RPBE gives GaAs in F-43m (in tension along [100], other stresses relaxed) a true tensile stress (at 1% tensile strain) of 0.73 GPa, a true tensile stress (at 2.5% tensile strain) of 1.84 GPa, a true tensile stress (at 5% tensile strain) of 3.73 GPa, a true tensile stress (at 7.5% tensile strain) of 5.65 GPa, a true tensile stress (at 10% tensile strain) of 7.51 GPa and a true tensile stress (at 12.5% tensile strain) of 9.27 GPa.
DFT-PBEsol gives cubic titanium mononitride in Fm-3m, no. 225 (uniaxial strain εzz, z ⊥ (100), εxx = εyy = εxy = 0) a true tensile stress (at 1.2% tensile strain) of 7.33 GPa, a true tensile stress (at 3% tensile strain) of 16.3 GPa and a true tensile stress (at 6% tensile strain) of 27.3 GPa.